Calculated properties

Q: What does PET-MAD-S 1.6 (machine-learned potential) give for hexagonal BaP2 (P6/mmm, #191)?
A: The average volume per atom is 25 Å3/atom.

Q: What does DFT-r2SCAN give for tetragonal In3As2Sb (I-4m2, #119)?
A: The average volume per atom is 31 Å3/atom.

Q: What does DFT-PBEsol give for hexagonal Pd6GeSi2 (P-6, #174)?
A: The average volume per atom is 14 Å3/atom.

Task: estimate the Tersoff (force field) result for orthorhombic ordered Si0.5Ge0.5 (Pmm2, #25) (+2.4% equibiaxial strain in (001)).
Answer: average volume per atom 22 Å3/atom

Q: What does DFT-PBE give for tetragonal Cd7Ge (P4/mmm, #123)?
A: The average volume per atom is 23 Å3/atom.

Task: estimate the DFT-PBE result for In3AlN4 (P3m1).
Answer: average volume per atom 15 Å3/atom

Q: What does DFT-PBEsol give for trigonal In3Al2GaN6 (P31m, #157)?
A: The average volume per atom is 13 Å3/atom.

Task: estimate the DFT-PBEsol result for AuCuIn2Sn6 (C2).
Answer: average volume per atom 24 Å3/atom

Task: estimate the MACE-MPA-0 (machine-learned potential) result for W2MoS6O3 (Cmmm) (at 2 GPa).
Answer: average volume per atom 22 Å3/atom

Task: estimate the MACE-MPA-0 (machine-learned potential) result for rhombohedral RhCo (R-3m, #166) (+1.2% equibiaxial strain in (11-20)).
Answer: average volume per atom 13 Å3/atom

Q: What does DFT-PBEsol give for trigonal InGaBP3 (P3m1, #156)?
A: The average volume per atom is 19 Å3/atom.

Task: estimate the PET-MAD-S 1.6 (machine-learned potential) result for orthorhombic ordered InP0.25As0.75 (Amm2, #38).
Answer: average volume per atom 28 Å3/atom

Task: estimate the MACE-MPA-0 (machine-learned potential) result for monoclinic ordered YTa0.5Nb0.5O4 (C2, #5) (under uniaxial strain of -3% in the [010] direction).
Answer: average volume per atom 13 Å3/atom

Q: What does GFN1-xTB (tight binding) give for trigonal TaWMo2Se8 (P3m1, #156) (+1% equibiaxial strain in (0001))?
A: The average volume per atom is 20 Å3/atom.

Task: estimate the PET-OMat-S (machine-learned potential) result for ZrTaNbVC4 (R3m) (+3% biaxial strain in the (0001) plane).
Answer: average volume per atom 12 Å3/atom

Task: estimate the PET-MAD-S 1.6+D3(BJ) (machine-learned potential) result for Mo4S3Se4Te (Cm) (-1.6% uniaxial strain along [010]).
Answer: average volume per atom 20 Å3/atom